DFT results

Q: What does kinetic Monte Carlo on the mean of r²SCAN and BEEF-vdW give for O adsorbed on monolayer Pt on Ir(111) after exposure to 1000 L of O2 at 250 K?
A: The O adatom coverage is 0.00 ML.